Relaxed structures from a DFT study of Zr on Si's site at the perfect 60° dislocation in Si (Fd-3m)

They can include metastable forms and reference structures, such as a clean host or a free molecule. Learned potentials proposed many of the starting structures, and made any amorphous part.

The defect in the dipole's cell (Si575Zr), relaxed in r2SCAN:
576
Lattice="18.2425 -18.9558 -1.0481 21.6862 18.9558 0.6063 0 0 15.3992" pbc="T T T"
Si 23.833 -0.382 -0.165
Si 25.954 0.5 -0.162
Si 17.631 -2.761 -0.06
Si 19.814 -16.2 0.003
Si 22.103 -15.402 0.018
Si 20.05 -6.719 0.049
Si 22.262 -5.918 0.05
Si 15.48 -3.598 0.005
Si 22.118 -3.549 -0.031
Si 24.327 -2.721 -0.011
Si 15.448 -15.435 0.052
Si 15.62 -13.085 0.125
Si 22.269 -13.034 0.067
Si 17.83 -12.251 0.081
Si 24.545 -12.271 0.11
Si 17.883 -9.891 0.101
Si 24.592 -9.875 0.108
Si 20.096 -9.084 0.078
Si 13.495 -6.834 0.14
Si 26.842 -6.648 0.124
Si 15.638 -5.951 0.082
Si 29.095 -3.308 0.144
Si 11.297 -3.184 0.139
Si 13.529 -9.152 0.165
Si 26.849 -9.075 0.169
Si 29.096 -5.761 0.19
Si 11.326 -9.878 0.331
Si 31.534 -2.645 0.347
Si 10.895 -0.935 0.327
Si 32.216 -0.337 0.448
Si 9.123 -6.153 0.472
Si 38.788 -0.426 0.506
Si 34.487 0.394 0.509
Si 6.911 -6.8 0.59
Si 9.143 -3.865 0.58
Si 34.902 2.734 0.711
Si 4.99 -2.746 0.751
Si 30.723 3.863 0.871
Si 33.008 6.776 0.868
Si 5.435 -0.411 0.964
Si 7.711 0.309 1.035
Si 1.139 0.413 0.968
Si 30.787 6.146 0.983
Si 8.403 2.619 1.13
Si 28.59 9.845 1.123
Si 29.019 0.971 1.224
Si 10.848 3.288 1.341
Si 10.843 5.742 1.296
Si 26.432 6.775 1.321
Si 13.088 9.058 1.316
Si 26.401 9.102 1.291
Si 24.298 13.074 1.347
Si 24.603 3.566 1.398
Si 17.685 5.909 1.435
Si 24.294 5.91 1.402
Si 13.097 6.632 1.362
Si 19.897 6.706 1.434
Si 19.838 9.069 1.401
Si 15.344 9.859 1.374
Si 22.048 9.875 1.375
Si 22.095 12.235 1.392
Si 15.389 12.255 1.37
Si 17.663 13.018 1.41
Si 24.456 15.423 1.415
Si 15.637 2.724 1.499
Si 22.415 2.758 1.521
Si 28.474 3.183 1.527
Si 17.849 3.544 1.52
Si 17.829 15.387 1.457
Si 20.115 16.186 1.471
Si 13.98 -0.458 1.675
Si 20.546 -0.407 1.736
Si 16.12 0.387 1.666
Si 22.723 0.409 1.747
Si 27.157 -0.284 1.76
Si 18.741 -15.397 1.935
Si 18.762 -3.565 1.88
Si 25.552 -3.483 1.947
Si 14.378 -2.809 1.924
Si 20.947 -2.755 1.871
Si 16.498 -16.237 1.954
Si 18.92 -13.038 1.994
Si 21.162 -12.236 1.991
Si 21.217 -9.867 2.002
Si 16.787 -9.098 2.03
Si 23.456 -9.076 2.021
Si 16.736 -6.744 2.008
Si 23.423 -6.694 1.986
Si 18.921 -5.927 1.966
Si 25.658 -5.874 2.025
Si 12.365 -3.908 2.044
Si 27.799 -2.592 2.006
Si 14.559 -12.264 2.057
Si 14.6 -9.926 2.087
Si 27.973 -9.922 2.112
Si 30.228 -6.622 2.139
Si 12.432 -6.191 2.118
Si 32.518 -5.884 2.244
Si 10.229 -9.164 2.299
Si 32.638 -3.497 2.281
Si 34.984 -2.764 2.343
Si 31.161 0.698 2.264
Si 10.226 -6.864 2.361
Si 35.488 -0.431 2.431
Si 37.759 0.38 2.448
Si 5.865 -5.973 2.541
Si 8.126 -2.956 2.541
Si 5.94 -3.644 2.64
Si 33.89 3.622 2.644
Si 31.67 2.933 2.739
Si 10.848 -0.899 2.773
Si 34.034 5.947 2.764
Si 2.187 -0.396 2.892
Si 4.477 0.405 2.932
Si 8.569 -0.673 2.954
Si 4.953 2.742 2.988
Si 29.701 6.825 2.974
Si 29.691 9.128 3.028
Si 7.301 3.464 3.057
Si 7.419 5.856 3.091
Si 9.709 6.597 3.198
Si 11.963 9.899 3.223
Si 25.311 9.922 3.21
Si 25.345 12.252 3.248
Si 12.157 2.623 3.323
Si 14.291 5.874 3.308
Si 27.532 6.064 3.258
Si 16.526 6.688 3.346
Si 23.193 6.72 3.321
Si 16.484 9.068 3.309
Si 23.139 9.075 3.29
Si 18.722 9.856 3.325
Si 18.773 12.225 3.332
Si 21.013 13.027 3.327
Si 25.536 2.792 3.439
Si 14.407 3.492 3.387
Si 21.233 3.555 3.429
Si 21.013 5.911 3.366
Si 21.189 15.388 3.384
Si 23.431 16.223 3.367
Si 12.693 0.304 3.502
Si 19.035 2.751 3.455
Si 17.229 -0.421 3.635
Si 19.393 0.401 3.631
Si 27.598 3.756 3.551
Si 23.928 -0.388 3.697
Si 26.094 0.488 3.706
Si 19.818 -16.195 3.845
Si 22.113 -3.552 3.818
Si 17.64 -2.765 3.796
Si 24.329 -2.736 3.845
Si 15.435 -15.432 3.881
Si 22.101 -15.394 3.862
Si 22.267 -13.028 3.914
Si 17.83 -12.252 3.927
Si 17.882 -9.891 3.948
Si 20.096 -9.085 3.926
Si 20.049 -6.719 3.895
Si 15.64 -5.956 3.938
Si 22.263 -5.92 3.897
Si 15.492 -3.6 3.85
Si 11.223 -2.999 3.854
Si 15.617 -13.078 3.961
Si 24.542 -12.266 3.956
Si 24.591 -9.873 3.955
Si 13.539 -9.182 4.048
Si 26.847 -9.075 4.016
Si 13.511 -6.871 4.045
Si 26.839 -6.648 3.972
Si 29.089 -5.762 4.034
Si 29.081 -3.309 3.987
Si 11.333 -9.903 4.191
Si 31.503 -2.642 4.187
Si 32.046 -0.304 4.217
Si 9.135 -6.096 4.314
Si 34.39 0.409 4.32
Si 6.922 -6.756 4.439
Si 9.137 -3.798 4.407
Si 38.802 -0.432 4.356
Si 34.88 2.74 4.534
Si 5.016 -2.752 4.614
Si 33.006 6.744 4.732
Si 1.13 0.42 4.809
Si 30.785 3.786 4.776
Si 5.534 -0.425 4.853
Si 30.793 6.084 4.859
Si 7.88 0.287 4.971
Si 8.435 2.624 4.991
Si 28.595 9.892 4.978
Si 26.41 6.881 5.142
Si 26.385 9.186 5.129
Si 10.864 3.296 5.201
Si 10.85 5.746 5.151
Si 24.292 5.943 5.248
Si 13.102 6.633 5.213
Si 13.089 9.058 5.168
Si 15.346 9.855 5.225
Si 22.05 9.875 5.223
Si 15.393 12.247 5.222
Si 22.098 12.236 5.242
Si 24.308 13.061 5.2
Si 15.632 2.726 5.342
Si 17.679 5.906 5.287
Si 19.891 6.702 5.287
Si 19.839 9.068 5.251
Si 17.666 13.012 5.26
Si 17.834 15.378 5.306
Si 24.473 15.416 5.273
Si 20.116 16.183 5.317
Si 22.302 2.754 5.402
Si 28.728 2.993 5.424
Si 17.854 3.539 5.363
Si 24.444 3.588 5.357
Si 13.849 -0.501 5.498
Si 16.017 0.376 5.502
Si 20.557 -0.413 5.567
Si 22.721 0.412 5.566
Si 18.765 -3.57 5.734
Si 20.948 -2.76 5.723
Si 27.246 -0.314 5.699
Si 16.504 -16.234 5.781
Si 18.745 -15.401 5.776
Si 18.917 -13.04 5.843
Si 21.159 -12.24 5.843
Si 23.416 -6.703 5.837
Si 18.93 -5.929 5.817
Si 12.295 -3.736 5.808
Si 25.543 -3.505 5.803
Si 14.382 -2.81 5.762
Si 14.588 -12.275 5.915
Si 14.626 -9.949 5.949
Si 21.213 -9.871 5.853
Si 16.798 -9.095 5.882
Si 23.453 -9.084 5.872
Si 16.746 -6.74 5.859
Si 12.387 -6.061 5.934
Si 25.651 -5.889 5.878
Si 27.79 -2.634 5.866
Si 27.974 -9.917 5.961
Si 30.228 -6.614 5.986
Si 10.237 -9.142 6.139
Si 32.518 -5.875 6.086
Si 32.64 -3.485 6.118
Si 10.221 -6.84 6.201
Si 34.985 -2.76 6.181
Si 35.46 -0.423 6.236
Si 31.359 0.651 6.236
Si 37.747 0.384 6.274
Si 5.881 -5.957 6.403
Si 8.188 -2.95 6.417
Si 5.983 -3.627 6.508
Si 29.083 0.884 6.452
Si 33.993 3.623 6.524
Si 31.809 2.933 6.63
Si 34.069 5.949 6.622
Si 2.163 -0.392 6.721
Si 4.436 0.416 6.741
Si 4.946 2.748 6.83
Si 29.702 6.854 6.812
Si 8.771 -0.726 6.913
Si 7.297 3.479 6.897
Si 7.417 5.866 6.936
Si 29.698 9.153 6.869
Si 9.708 6.604 7.046
Si 27.494 6.198 7.064
Si 23.138 9.086 7.146
Si 11.963 9.905 7.072
Si 25.317 9.925 7.086
Si 25.358 12.259 7.112
Si 12.165 2.593 7.182
Si 14.412 3.483 7.241
Si 27.565 3.922 7.187
Si 14.288 5.867 7.161
Si 21.015 5.914 7.22
Si 16.523 6.683 7.199
Si 23.197 6.733 7.176
Si 16.482 9.063 7.159
Si 18.72 9.853 7.175
Si 18.77 12.222 7.183
Si 21.009 13.025 7.176
Si 21.18 15.386 7.232
Si 23.416 16.226 7.205
Si 19.005 2.748 7.323
Si 25.567 2.798 7.281
Si 21.187 3.555 7.319
Si 12.758 0.278 7.427
Si 17.227 -0.418 7.451
Si 23.83 -0.396 7.535
Si 19.404 0.4 7.463
Si 25.971 0.447 7.534
Si 17.631 -2.761 7.64
Si 19.809 -16.2 7.699
Si 15.503 -15.435 7.74
Si 22.099 -15.403 7.715
Si 20.048 -6.721 7.749
Si 22.261 -5.923 7.75
Si 15.481 -3.596 7.705
Si 22.11 -3.557 7.67
Si 24.318 -2.734 7.692
Si 15.631 -13.082 7.825
Si 22.268 -13.034 7.766
Si 24.544 -12.271 7.809
Si 17.836 -12.249 7.782
Si 17.886 -9.89 7.801
Si 24.591 -9.875 7.807
Si 20.098 -9.084 7.779
Si 13.5 -6.831 7.84
Si 26.843 -6.648 7.824
Si 15.642 -5.949 7.783
Si 29.097 -3.303 7.844
Si 11.3 -3.178 7.84
Si 13.538 -9.149 7.868
Si 26.849 -9.075 7.868
Si 29.096 -5.758 7.888
Si 11.338 -9.878 8.034
Si 31.541 -2.641 8.043
Si 10.895 -0.929 8.029
Si 32.232 -0.336 8.146
Si 9.127 -6.142 8.177
Si 38.785 -0.424 8.205
Si 34.506 0.387 8.205
Si 6.912 -6.783 8.299
Si 9.145 -3.856 8.283
Si 34.986 2.718 8.385
Si 4.99 -2.745 8.45
Si 30.785 3.845 8.589
Si 33.022 6.772 8.569
Si 5.434 -0.41 8.663
Si 7.71 0.31 8.735
Si 1.137 0.412 8.667
Si 30.81 6.13 8.693
Si 8.401 2.619 8.829
Si 28.592 9.867 8.833
Si 29.04 0.958 8.885
Si 10.849 3.289 9.041
Si 10.843 5.743 8.996
Si 26.425 6.837 9.037
Si 13.088 9.058 9.016
Si 26.388 9.152 9.005
Si 24.295 13.08 9.042
Si 28.624 3.21 9.093
Si 17.682 5.909 9.138
Si 24.291 5.94 9.102
Si 13.098 6.632 9.062
Si 19.892 6.707 9.139
Si 19.836 9.07 9.102
Si 15.345 9.859 9.074
Si 22.044 9.879 9.076
Si 22.093 12.239 9.092
Si 15.39 12.255 9.07
Si 17.664 13.019 9.109
Si 24.453 15.428 9.111
Si 15.641 2.726 9.206
Si 17.854 3.546 9.233
Si 24.471 3.59 9.204
Si 17.829 15.389 9.157
Si 20.114 16.188 9.169
Si 22.324 2.752 9.261
Si 13.982 -0.457 9.376
Si 20.547 -0.41 9.436
Si 16.122 0.387 9.368
Si 27.198 -0.281 9.486
Si 22.724 0.409 9.452
Si 18.749 -15.399 9.641
Si 18.76 -3.566 9.582
Si 25.55 -3.49 9.649
Si 14.38 -2.809 9.626
Si 20.945 -2.758 9.573
Si 16.51 -16.238 9.663
Si 18.923 -13.039 9.696
Si 21.163 -12.237 9.692
Si 21.217 -9.869 9.703
Si 16.792 -9.096 9.732
Si 23.456 -9.078 9.722
Si 16.737 -6.744 9.71
Si 23.421 -6.697 9.686
Si 18.922 -5.927 9.667
Si 25.656 -5.878 9.725
Si 12.367 -3.906 9.745
Si 27.792 -2.599 9.706
Si 14.571 -12.259 9.761
Si 14.608 -9.924 9.789
Si 27.973 -9.923 9.811
Si 30.228 -6.621 9.837
Si 12.435 -6.189 9.818
Si 32.518 -5.883 9.944
Si 10.233 -9.161 9.996
Si 32.637 -3.496 9.979
Si 34.983 -2.763 10.043
Si 31.164 0.711 9.959
Si 10.23 -6.861 10.062
Si 35.488 -0.431 10.137
Si 5.862 -5.963 10.247
Si 8.125 -2.951 10.243
Si 37.76 0.38 10.152
Si 5.938 -3.636 10.344
Si 34.028 3.618 10.319
Si 31.853 2.919 10.382
Si 10.848 -0.897 10.475
Si 34.052 5.942 10.463
Si 2.184 -0.395 10.593
Si 4.474 0.406 10.632
Si 8.569 -0.669 10.655
Si 4.947 2.743 10.688
Si 29.712 6.835 10.665
Si 29.696 9.136 10.729
Si 7.298 3.464 10.756
Si 7.418 5.856 10.791
Si 9.708 6.597 10.897
Si 11.963 9.9 10.922
Si 25.294 9.956 10.916
Si 12.157 2.624 11.024
Si 14.29 5.875 11.009
Si 27.539 6.108 10.954
Si 16.526 6.689 11.049
Si 23.192 6.729 11.028
Si 16.483 9.069 11.01
Si 23.132 9.084 10.994
Si 18.721 9.858 11.027
Si 18.772 12.227 11.033
Si 25.337 12.277 10.952
Si 21.012 13.03 11.028
Si 14.406 3.492 11.09
Si 27.636 3.792 11.145
Si 21.014 5.913 11.071
Si 21.187 15.391 11.084
Si 23.43 16.223 11.068
Si 12.693 0.304 11.203
Si 19.035 2.752 11.184
Si 25.571 2.821 11.156
Si 21.23 3.559 11.189
Si 17.23 -0.424 11.335
Si 19.396 0.401 11.334
Si 23.944 -0.371 11.4
Si 26.119 0.507 11.416
Si 22.118 -3.546 11.518
Si 17.637 -2.769 11.498
Si 24.333 -2.725 11.543
Si 19.815 -16.196 11.555
Si 15.453 -15.434 11.6
Si 22.099 -15.395 11.567
Si 22.267 -13.029 11.616
Si 17.834 -12.252 11.63
Si 17.885 -9.89 11.65
Si 20.099 -9.083 11.627
Si 20.052 -6.717 11.596
Si 15.632 -5.966 11.64
Si 22.266 -5.916 11.598
Si 15.489 -3.608 11.551
Si 11.222 -2.999 11.554
Si 15.622 -13.079 11.665
Si 24.542 -12.267 11.657
Si 24.591 -9.874 11.655
Si 13.521 -9.204 11.747
Si 26.847 -9.076 11.716
Si 13.501 -6.889 11.745
Si 26.838 -6.65 11.672
Si 29.089 -5.762 11.733
Si 29.08 -3.311 11.685
Si 11.31 -9.943 11.884
Si 31.501 -2.639 11.885
Si 32.035 -0.297 11.909
Si 9.135 -6.095 12.013
Si 34.383 0.409 12.026
Si 6.923 -6.753 12.141
Si 9.137 -3.797 12.108
Si 38.8 -0.431 12.062
Si 29.004 2.173 12.122
Si 5.014 -2.748 12.317
Si 34.906 2.734 12.251
Si 30.797 3.679 12.341
Si 32.968 6.694 12.428
Si 1.128 0.419 12.513
Si 30.741 6 12.548
Si 5.533 -0.423 12.554
Si 7.879 0.288 12.673
Si 8.433 2.625 12.691
Si 28.587 9.896 12.67
Si 26.408 6.913 12.831
Si 26.374 9.21 12.822
Si 10.861 3.296 12.9
Si 10.849 5.747 12.851
Si 24.309 5.936 12.939
Si 13.1 6.634 12.913
Si 13.089 9.059 12.867
Si 15.345 9.857 12.926
Si 22.048 9.877 12.928
Si 15.392 12.249 12.922
Si 22.096 12.238 12.945
Si 24.305 13.067 12.909
Si 15.626 2.722 13.048
Si 17.681 5.905 12.989
Si 19.893 6.703 12.991
Si 19.837 9.069 12.953
Si 17.665 13.014 12.961
Si 17.832 15.38 13.008
Si 24.47 15.421 12.978
Si 20.115 16.184 13.019
Si 22.402 2.778 13.135
Si 17.846 3.537 13.076
Si 24.586 3.593 13.135
Si 13.847 -0.509 13.197
Si 16.015 0.372 13.202
Si 20.568 -0.402 13.266
Si 22.733 0.424 13.269
Si 18.769 -3.566 13.434
Si 20.953 -2.752 13.423
Si 27.198 -0.344 13.429
Si 16.495 -16.235 13.507
Si 18.74 -15.402 13.49
Si 18.917 -13.042 13.547
Si 21.16 -12.241 13.544
Si 23.415 -6.704 13.537
Si 18.931 -5.927 13.517
Si 12.287 -3.753 13.507
Si 25.542 -3.508 13.501
Si 14.374 -2.821 13.462
Si 14.58 -12.279 13.613
Si 14.619 -9.953 13.647
Si 21.213 -9.872 13.554
Si 16.794 -9.097 13.581
Si 23.453 -9.084 13.572
Si 16.746 -6.741 13.559
Si 12.372 -6.083 13.633
Si 25.65 -5.89 13.577
Si 27.789 -2.644 13.566
Si 27.974 -9.917 13.661
Si 30.228 -6.614 13.686
Si 10.204 -9.186 13.829
Si 32.517 -5.873 13.787
Si 32.638 -3.481 13.816
Si 10.202 -6.873 13.895
Si 34.983 -2.757 13.884
Si 35.453 -0.419 13.942
Si 31.318 0.633 13.938
Si 37.742 0.383 13.981
Si 5.88 -5.958 14.103
Si 8.187 -2.951 14.117
Si 5.982 -3.627 14.208
Si 29.032 0.874 14.151
Si 33.951 3.629 14.216
Si 31.753 2.92 14.3
Si 34.054 5.95 14.322
Si 2.165 -0.392 14.424
Si 4.436 0.417 14.443
Zr 28.601 3.712 14.449
Si 4.949 2.748 14.532
Si 29.611 6.767 14.496
Si 29.659 9.091 14.55
Si 8.771 -0.727 14.613
Si 7.298 3.479 14.598
Si 7.417 5.866 14.636
Si 27.372 6.015 14.717
Si 9.708 6.604 14.746
Si 23.141 9.08 14.845
Si 11.963 9.906 14.772
Si 25.319 9.92 14.791
Si 25.358 12.255 14.817
Si 12.159 2.591 14.881
Si 14.403 3.481 14.941
Si 14.287 5.866 14.86
Si 21.028 5.913 14.919
Si 16.522 6.683 14.899
Si 23.213 6.726 14.871
Si 16.481 9.064 14.86
Si 18.719 9.854 14.876
Si 18.77 12.222 14.884
Si 21.008 13.025 14.878
Si 21.18 15.386 14.933
Si 23.416 16.227 14.91
Si 19.025 2.749 15.021
Si 26.018 2.908 14.971
Si 21.216 3.554 15.015
Si 17.229 -0.418 15.149
Si 12.757 0.275 15.125
Si 19.406 0.401 15.161
